Relaxed structures from a DFT study of hexafluoroacetylacetone (enol) adsorbed on a free monolayer of WS2

They can include metastable forms and reference structures, such as a clean host or a free molecule. Learned potentials proposed many of the starting structures, and made any amorphous part.

A slab (C5F6H2O2S32W16), relaxed in r2SCAN+rVV10 with the first atom held:
63
Lattice="12.6823 0 0 -6.3411 10.9832 0 0 0 24" pbc="T T F"
S 1.585 0.915 5
S 4.756 0.917 4.998
S 7.927 0.916 5
S 11.098 0.916 5.001
S 0 3.662 5.002
S 3.17 3.662 5.001
S 6.341 3.662 5
S 9.513 3.661 5.002
S -1.585 6.406 5.002
S 1.585 6.406 5.001
S 4.756 6.406 5
S 7.927 6.405 5
S -3.17 9.152 4.998
S 0.002 9.152 4.998
S 3.171 9.153 5
S 6.343 9.151 5
W 0.001 1.83 6.563
W 3.171 1.831 6.562
W 6.341 1.831 6.561
W 9.512 1.83 6.563
W -1.585 4.576 6.565
W 1.586 4.577 6.564
W 4.756 4.576 6.564
W 7.927 4.576 6.563
W -3.171 7.322 6.563
W 0 7.322 6.563
W 3.171 7.321 6.562
W 6.342 7.319 6.562
W -4.753 10.068 6.562
W -1.584 10.068 6.559
W 1.585 10.069 6.562
W 4.757 10.069 6.561
S 1.587 0.916 8.125
S 4.757 0.914 8.124
S 7.925 0.917 8.124
S 11.098 0.914 8.127
S 0.001 3.661 8.127
S 3.171 3.66 8.126
S 6.341 3.66 8.126
S 9.511 3.66 8.127
S -1.586 6.408 8.126
S 1.586 6.408 8.127
S 4.755 6.407 8.126
S 7.927 6.405 8.125
S -3.166 9.154 8.122
S -0.001 9.153 8.123
S 3.172 9.154 8.12
S 6.344 9.15 8.119
F 1.555 9.963 10.908
F -4.379 8.042 11.022
F -4.908 10.147 10.989
F 9.369 0.522 11.308
O 5.74 7.378 11.311
H 4.148 7.462 11.337
O 3.311 8.029 11.407
C 6.019 8.578 11.403
C 3.738 9.261 11.472
C 5.053 9.625 11.459
H 5.342 10.663 11.51
C 7.504 8.96 11.557
C 2.621 10.277 11.647
F -4.889 9.061 12.866
F 2.237 10.306 12.932

A slab (C5F6H2O2S32W16), relaxed in r2SCAN+rVV10 with the first atom held:
63
Lattice="12.6823 0 0 -6.3411 10.9832 0 0 0 24" pbc="T T F"
S 1.585 0.915 5
S 4.753 0.917 4.998
S 7.925 0.917 4.996
S 11.098 0.915 4.997
S 0 3.662 5
S 3.168 3.663 5.002
S 6.338 3.662 5
S 9.511 3.663 4.996
S -1.586 6.408 4.998
S 1.585 6.407 5.001
S 4.755 6.407 5.002
S 7.924 6.408 4.999
S -3.173 9.154 4.998
S -0.001 9.155 4.998
S 3.17 9.153 4.999
S 6.34 9.152 5
W -0.001 1.831 6.562
W 3.169 1.831 6.562
W 6.339 1.831 6.561
W 9.511 1.831 6.556
W -1.586 4.575 6.561
W 1.583 4.577 6.564
W 4.754 4.577 6.564
W 7.925 4.577 6.561
W -3.173 7.323 6.56
W 0 7.324 6.559
W 3.169 7.323 6.563
W 6.34 7.323 6.563
W -4.758 10.068 6.562
W -1.589 10.071 6.56
W 1.586 10.071 6.559
W 4.755 10.069 6.562
S 1.584 0.916 8.125
S 4.753 0.917 8.124
S 7.929 0.919 8.12
S 11.095 0.917 8.123
S -0.003 3.66 8.125
S 3.169 3.661 8.127
S 6.341 3.66 8.125
S 9.509 3.659 8.12
S -1.585 6.409 8.117
S 1.583 6.41 8.127
S 4.755 6.408 8.126
S 7.927 6.406 8.125
S -3.173 9.152 8.123
S -0.002 9.157 8.117
S 3.17 9.155 8.124
S 6.34 9.154 8.125
F -1.988 4.786 10.919
F 6.379 0.537 11.045
F 1.519 9.935 11.002
H -2.703 8.33 11.248
O -1.909 9.72 11.244
O -2.68 7.321 11.329
F 0.094 5.206 11.36
C -0.754 9.305 11.386
C -1.415 7.016 11.453
C -0.4 7.926 11.472
H 0.627 7.61 11.569
C 0.37 10.345 11.566
C -1.168 5.531 11.662
F -1.381 5.218 12.95
F 0.601 10.514 12.88

A slab (C5F6H2O2S32W16), relaxed in r2SCAN+rVV10 with the first atom held:
63
Lattice="12.6823 0 0 -6.3411 10.9832 0 0 0 24" pbc="T T F"
S 1.585 0.915 5
S 4.755 0.917 4.998
S 7.926 0.917 4.995
S 11.099 0.917 4.997
S 0.001 3.663 4.998
S 3.17 3.663 4.999
S 6.34 3.664 4.997
S 9.511 3.664 4.995
S -1.586 6.409 5
S 1.586 6.409 4.998
S 4.755 6.409 4.999
S 7.926 6.411 4.998
S -3.172 9.155 5.001
S -0.001 9.156 4.999
S 3.171 9.156 4.998
S 6.341 9.156 5
W 0 1.833 6.561
W 3.17 1.833 6.561
W 6.341 1.833 6.559
W 9.512 1.833 6.556
W -1.585 4.575 6.56
W 1.585 4.579 6.561
W 4.755 4.579 6.561
W 7.926 4.579 6.559
W -3.172 7.324 6.562
W 0.001 7.324 6.559
W 3.17 7.325 6.56
W 6.34 7.325 6.561
W -4.756 10.07 6.564
W -1.587 10.071 6.562
W 1.586 10.072 6.56
W 4.755 10.071 6.562
S 1.585 0.918 8.125
S 4.755 0.92 8.122
S 7.93 0.92 8.119
S 11.096 0.919 8.123
S 0.001 3.663 8.124
S 3.17 3.663 8.124
S 6.341 3.663 8.123
S 9.509 3.661 8.12
S -1.584 6.406 8.119
S 1.587 6.41 8.123
S 4.755 6.409 8.123
S 7.923 6.408 8.123
S -3.17 9.154 8.127
S 0 9.155 8.119
S 3.169 9.156 8.124
S 6.34 9.155 8.125
F 6.533 0.062 10.902
F -1.638 4.301 11.006
F -3.164 5.844 11.017
O 0.262 6.139 11.338
C -0.91 6.521 11.434
H 1.014 7.539 11.372
O 0.965 8.549 11.446
F -1.869 10.59 11.402
C -1.303 7.89 11.504
C -0.309 8.824 11.518
C -2.006 5.447 11.57
H -2.34 8.18 11.559
C -0.594 10.307 11.689
F -2.234 5.222 12.875
F -0.362 10.669 12.96

A slab (C5F6H2O2S32W16), relaxed in r2SCAN+rVV10 with the first atom held:
63
Lattice="12.6823 0 0 -6.3411 10.9832 0 0 0 24" pbc="T T F"
S 1.585 0.915 5
S 4.753 0.915 5.004
S 7.921 0.915 5.001
S 11.093 0.916 4.996
S -0.003 3.663 4.997
S 3.168 3.66 5.001
S 6.338 3.661 5.002
S 9.507 3.663 5
S -1.588 6.409 5.002
S 1.581 6.407 5.001
S 4.754 6.406 5
S 7.925 6.408 5.002
S -3.172 9.153 5.004
S -0.003 9.154 5.004
S 3.168 9.154 5
S 6.34 9.153 4.999
W -0.003 1.831 6.558
W 3.167 1.831 6.565
W 6.338 1.831 6.565
W 9.508 1.831 6.561
W -1.588 4.577 6.561
W 1.582 4.575 6.562
W 4.752 4.576 6.563
W 7.923 4.577 6.564
W -3.173 7.323 6.566
W -0.004 7.323 6.565
W 3.169 7.322 6.56
W 6.339 7.324 6.563
W -4.758 10.069 6.564
W -1.588 10.069 6.568
W 1.582 10.069 6.565
W 4.756 10.07 6.56
S 1.579 0.917 8.126
S 4.752 0.917 8.129
S 7.925 0.917 8.127
S 11.094 0.919 8.12
S -0.006 3.658 8.121
S 3.166 3.662 8.128
S 6.337 3.663 8.127
S 9.509 3.661 8.124
S -1.588 6.405 8.127
S 1.584 6.407 8.121
S 4.754 6.407 8.123
S 7.922 6.408 8.127
S -3.175 9.153 8.129
S -0.001 9.152 8.13
S 3.172 9.152 8.12
S 6.339 9.153 8.125
F 1.231 4.669 10.934
F 5.184 10.471 11.057
F 3.021 10.648 11.069
H 4.415 6.347 11.31
F 0.225 6.551 11.328
O 5.001 7.828 11.308
O 3.613 5.732 11.383
C 3.953 8.473 11.423
C 2.581 6.526 11.475
C 2.654 7.889 11.482
H 1.763 8.493 11.552
C 4.069 9.999 11.604
C 1.269 5.784 11.664
F 4.091 10.28 12.919
F 1.131 5.438 12.954
